Calculated properties

Formula, Space group, Case, Theory, Remark, Result
Al replacing Zn near the interface of an amorphous Al2O3 layer on amorphous InGaZn4O7, -, "3.8 Å into the amorphous InGaZn4O7 from interface 2, at a site bonded to 5 O, Fermi level at the VBM of amorphous InGaZn4O7, against fcc Al and hcp Zn", HISS, one site in one model; a hybrid's energy for a metal is a doubtful reference; not checked against measurements, "ΔE_f, charge state +1 -7.10 eV"
monoclinic Ga2O3, -, "Pt dopant on a Ga site (PtGa), charge +1, on the Ga site with 6 O at 1.94 to 2.07 Å, atom: Ga with 6 O at 1.91 to 2.13 Å, 3.1 Å from the defect", r²SCAN, -, ground-state q_Bader(Ga) 1.99 e; defect-induced change in the Bader charge on gallium -0.01 e
am-InGaZnO4 with a surface OH concentration of 6.9 per nm², -, "surface Zn atom (bonded to 4 O; 2.5 Å below the adsorbate-free surface's top heavy atom) beside the adsorbed product of the step O-AlEt2* + H2O → O-AlEt(OH)* + C2H6 (earlier: AlEt3 monomer binds at O-H and loses Et as C2H6), 0.86 nm⁻² coverage", PBEsol ΔSCF on r2SCAN+rVV10 geometries, "its lab check passed, but had no case like this; one small patch, and a learned potential made the glass; the surface is metastable, as it has a lower form; its calibration, in a metal, may not carry over; the product may have lower forms", "Zn 2p3/2 binding energy (referenced to the vacuum level of the adsorbate-free surface, calibrated to one measured line) 1025.91 eV"
gaseous FeI(CO)2, -, name: dicarbonyliodoiron, binary-encounter-Bethe (BEB) theory on G0W0 levels//ωB97X-D3(BJ), not checked against measurements, Maxwellian-averaged ionization rate coefficient at an electron temperature of 2 eV 8.9e-16 m³/s; Maxwellian-averaged ionization rate coefficient at an electron temperature of 3 eV 5.4e-15 m³/s; Maxwellian-averaged ionization rate coefficient at an electron temperature of 5 eV 2.7e-14 m³/s; Maxwellian-averaged ionization rate coefficient at an electron temperature of 10 eV 1.2e-13 m³/s
reaction TiF4* → TiF3* + F* on Al-terminated γ-TiAl(110) precovered with 6.6 C2H5 per nm², -, A = 1.37 nm², harmonic transition-state theory on RPBE//rev-vdW-DF2, "the surface itself rearranges; the layer rearranges into a higher form than its reference, and a lower one may exist; may include a further rebuilding of the surface; any barrier to entering the layer is left out; may be too fast, as any rise to the separated fragments isn't counted", "log10 γ (reaction probability per gas-phase collision with the surface, no blocking by the layer, 300 °C) -19.8"
Al–O bond cleavage in AlCl2(H2O)-OAl(OH)2(H2O) (a cluster model of Al2O3) by HF in aqueous solution, -, "plus 3 explicit H2O, etchant conc. 1 M, route beginning with attachment of the incoming group to the metal", ωB97M-V/SMD//B3LYP-D4, "this method missed its lab check; the change with temperature is unreliable; the metal has fewer neighbors than in many solids, so may react far more easily than its film; the metal may hold too few waters; ωB97M-V's barriers on metals are below measured ones; forms with a further bridge, which can be much lower, were left out", Gibbs free energy barrier at 80 °C (largest rise from the reactants or any preceding minimum) 39.4 kJ/mol; log10 of the reaction rate per bond in 1/s from the Eyring equation at 80 °C with 1 M etchant 7.0
bare Ge(100) in the p(2×2) buckled-dimer reconstruction, -, "surface Ge atom (bonded to 3 Ge, and to N of the adsorbate; 0.6 Å below the adsorbate-free surface's top heavy atom) beside intact adsorbed HNMe2, 0.78 nm⁻² coverage", r2SCAN on r2SCAN+rVV10 geometries, -, "ground-state partial charge on Ge from Bader analysis 0.26 e; Ge Bader charge (core-hole state, incl. hole charge) 0.06 e"
alpha-Al2O3, "R-3c, rhombohedral", "pair made of a Ca dopant on an Al site and a Zr dopant on an Al site (CaAl–ZrAl), charge +1, spin 1/2, about C1 symmetry, nucleus: O with 4 Al at 1.86 to 1.98 Å, 2.61 Å from the atom with the most spin", r2SCAN on HSE06 geometries, in a test radical the isotropic part was over 25% off the all-electron value, isotropic part of the ¹⁷O hyperfine tensor -5.00 MHz; anisotropic ¹⁷O hyperfine coupling constant b (A∥ = a + 2b) -6.19 MHz